Calculated properties

[r2SCAN] tetragonal AuGa2LaZn (I-4m2, #119), on the lattice of LaCuZnGa2: mean distance to the nearest neighbour = 2.637 Å, mean distance from the Au site to its 4 nearest neighbours = 2.542 Å
[AM05] greenockite (CdS), +2% uniaxial strain along [0001], other dimensions held (remark: doubtful): mean electronic relative permittivity = 6.142, long-wavelength refractive index (mean over directions) = 2.478; vs experiment: unstrained CdS (P63mc): refractive index 2.32; unstrained CdS (wurtzite, P63mc): electronic permittivity 5.32 (298 K)